Computed values

- AgCrHfS4 in Imma, at 300 K: DFT-r2SCAN frequency below which heat is carried (50%) 37 cm-1, frequency below which heat is carried (90%) 146 cm-1
- monoclinic barium vanadium oxide (Ba2VO4) in P21/c: r2SCAN+U isochoric specific heat at 298 K 0.373 J/(g K)